DFT results

compound, symmetry, functional, remark, conduction-band effective mass [mₑ]
trigonal Cd3PbSTe3, "P3m1, No. 156", HISS+SOC, -, 0.35
NaLa2RuO6, C2/m, PBEsol, not the ground state; doubtful, 1.36